{"formula": "non-crystalline InGaZnO4", "case": "O atom (bonded to 2 Ga and 1 Zn; 2.93 Å from the defect) at interstitial H (charge -1; as H on metal; nearest metals Ga at 1.6 Å, Zn at 2.0 Å, Ga at 2.8 Å, In at 3.0 Å and Ga at 3.3 Å)", "xc": "DFT-r2SCAN", "remark": "not checked against measurements; a learned potential made the glass; usually not the lowest form at this charge; includes a lasting rearrangement of the glass; without the cell's charged background, about 0.2 eV higher per unit of positive charge; with the core hole its sign may differ", "initial-state chemical shift of the O 1s binding energy from its mean in the defect-free film [eV]": -0.41, "O 1s BE shift (initial state only, same atom, defective minus pristine) [eV]": -0.19}
{"formula": "nickel monoaluminide", "sg": "Pm-3m", "case": "tantalum replacing nickel", "xc": "r2SCAN + defect scattering theory", "remark": "not checked against measurements", "Δρ0/c in the dilute limit [μΩ cm per at.%]": 21.1}
{"formula": "bare Cu(111) surface", "case": "full inhibitor layer of tris(dimethylamino)(methyl)silane (bound by SiMe(NMe2)3 → SiC7H20N3* + ½ H2), 1.48 nm² supercell, coverage of 2.0 molecules/nm²", "xc": "RPBE//r2SCAN+rVV10", "remark": "r2SCAN+rVV10 missed its lab check on layers' densities and losses; the full layer is unfavourable at 200 °C and 100 Pa; this layer may not form", "average reaction energy per molecule [eV]": 1.82, "adsorption reaction energy of the weakest-bound molecule in the layer (negative = exothermic) [eV]": 2.40}
{"formula": "gaseous VMe3", "case": "name: trimethylvanadium", "xc": "binary-encounter-Bethe (BEB) theory on Hartree-Fock orbitals with an ωB97M-V threshold", "remark": "not checked against measurements; Hartree-Fock's electronic state may differ from DFT's", "electron-impact TICS at 70 eV [Å²]": 13.4, "electron-impact TICS at 100 eV [Å²]": 13.0, "electron-impact TICS at 200 eV [Å²]": 10.3, "electron-impact TICS at 500 eV [Å²]": 6.07, "electron-impact TICS at 1000 eV [Å²]": 3.69}
{"formula": "amorphous 1:3:6 indium-gallium-zinc oxide", "case": "O atom (bonded to 2 Ga and 1 Zn; 1.76 Å from the defect) at interstitial H (charge -1; as a hydroxyl; nearest metals Zn at 2.5 Å, Zn at 2.5 Å, Zn at 2.6 Å, Zn at 2.8 Å and Zn at 3.0 Å)", "xc": "LAK on r2SCAN geometries", "remark": "such values missed their lab check; a learned potential made the glass; it may ionize in a larger cell; metals trap two of the electrons, and in HSE06 such forms are almost never as stable as charge +1", "¹⁷O QCC (C_Q) [MHz]": 3.27}
{"formula": "Si3N4 on polar-face GaN", "case": "N atom (bonded to 3 Si at 1.69 to 2.14 Å; 2.7 Å from the defect's centre; 3.4 Å into the amorphous Si3N4 from the interface at the Ga face (0001) of GaN) at an N vacancy (charge -1; 3.7 Å into the amorphous Si3N4 from the interface at the Ga face (0001) of GaN) in a stack", "xc": "HSE06 ΔSCF", "remark": "atoms' shifts narrowly missed their lab check; one small model of the interface; includes a wider rearrangement of the stack; atoms move off their sites; not converged with the cell's size", "N 1s core-level shift relative to the same atom in the defect-free structure [eV]": -1.53}
{"formula": "H2S(ads) on dehydrated amorphous SiO2, 1.4 free OH per 100 Å², strained Si exposed", "case": "associative (non-dissociative) adsorption at 0.69 nm⁻²", "xc": "rev-vdW-DF2//r2SCAN+rVV10", "remark": "the same calculation in r2SCAN+rVV10 missed its lab check; one small patch, and a learned potential made the glass; the surface is metastable, as it has a lower form", "E_ads (negative for stable adsorption) [eV]": -0.47}
{"formula": "amorphous Al2O3 with a surface OH density of 7.2 nm⁻²", "case": "Ta atom (bonded to 5 Cl, and to O of the surface) of intact adsorbed TaCl5, coverage 0.90 × 10¹⁴ cm⁻²", "xc": "HSE06 ΔSCF on r2SCAN+rVV10 geometries", "remark": "its lab check passed, but had no case like this; one small patch, and a learned potential made the glass; the surface is metastable, as it has a lower form; its calibration, in a metal, may not carry over; a bond of the surface opens; less sure for a transition metal in a compound", "tantalum 4f7/2 ionisation energy referred to the adsorbate-free surface's vacuum level after calibration against a single measured line [eV]": 31.26}
{"formula": "amorphous Si3N4 with 4.3 NH2 and 4.3 NH per nm²", "case": "reaction N-H* + Ru(EtCp)2 → N-Ru(EtCp)* + EtCpH (Ru(EtCp)2 = bis(ethylcyclopentadienyl)ruthenium) at a full inhibitor layer of 2,2,6,6-tetramethyl-3,5-heptanedione (enol) (bound by Hthd + NH2* → C11H19O2* + NH3; 1.7 per nm²), less one molecule per cell,, 1.16 nm² cell, gas at 10 Pa", "xc": "transition-state theory on rev-vdW-DF2//r2SCAN+rVV10", "remark": "not checked against measurements; crowded by its periodic images; its edge-sharing tetrahedra may be unusually reactive; one patch of a glass that a learned potential made; the reference layer relaxed to a lower form; the slab has a lower form; with estimated vibrations", "Arrhenius activation energy of the reaction from the adsorbed state at 250 °C [eV]": 2.35, "log10 of the rate constant from the adsorbed state in s⁻¹ at 250 °C": -9.7, "base-10 logarithm of the per-site forward rate in s⁻¹ at 250 °C, assuming no reverse reaction": -16.1}
{"formula": "trivalent Si center back-bonded to two Si atoms and one O atom near the Si(001)/SiO2 interface", "case": "1.2 Å into the Si from interface 1, total charge 0, reaction: Si• + NH3 → Si-NH2 + H", "xc": "RPBE", "remark": "one path at one site in one model; the released atom ends up bonded, not free; an end point may not be fully relaxed; the path dips below its end; not checked against measurements", "EFS relative to neutral DB + NH3(g) [eV]": 0.39}
{"formula": "freestanding (0001)-oriented film of wurtzite AlN (P63mc, 6 cation layers thick)", "case": "2×2 cell (33 Å²), adsorbed ion pairs at 2 per cell, F⁻ on the positive face, H⁺ on the negative face", "xc": "r2SCAN+rVV10", "remark": "not checked against measurements; sensitive to the arrangement of H; the k-mesh can miss a band edge", "EA (bulk band edge, positive polar face) [eV]": 2.94, "bulk-referenced electron affinity (negative polarization face) [eV]": 2.44}
{"formula": "YAl3N4", "sg": "Cm", "case": "Ta on Y's site, an ordered alloy", "xc": "DD-RSH-CAM", "300 K emission peak width (FWHM) for capture of a VBM hole by the +1 charge state [eV]": 0.64}